| Crystal | Symmetry | Case | Theory | Remark | Result |
|---|---|---|---|---|---|
| CaCu5-type LaCu5 | - | - | PBEsol + Boltzmann transport | the same calculation in r2SCAN missed its lab check; the phonons aren't converged | electron mean free path at 295 K, as ρλ over the phonon-limited resistivity (along a) 4.54 nm; electron mean free path at 295 K, as ρλ over the phonon-limited resistivity (along c) 4.69 nm; current-weighted electron mean free path at 295 K (along a) 5.54 nm; current-weighted electron mean free path at 295 K (along c) 5.28 nm |
| SiO* → O* + Si* on the Si-terminated (10-12) surface of TaSi2 | - | - | rev-vdW-DF2 | - | O-Si distance in the transition state (breaking bond) 2.35 Å; magnitude of the transition state's imaginary frequency (rigid slab) 155 cm-1; net Bader charge on the adsorbate in the transition state -1.17 e; zero-point correction to the forward barrier -0.01 eV |
| 2H-molybdenum diselenide | - | substitutional gallium impurity at the molybdenum site (Ga_Mo) | HSE06 | not checked against measurements | zero phonon line (electron capture at charge 0) 0.89 eV; relaxation energy (electron capture at charge 0) 0.04 eV; emission peak if radiative (electron capture at charge 0) 0.85 eV; emission width at 300 K (electron capture at charge 0) 0.10 eV |
| RuAl | Pm-3m | free-standing 1.9 nm thick (110) film, 9 atomic layers, with 7.9 H atoms/nm² adsorbed in an ordered layer on the top face | RPBE on rescaled r2SCAN geometries | a slightly lower magnetic state may exist | density of states at the Fermi level (per atom of the conductor) 0.941 states/(eV atom) |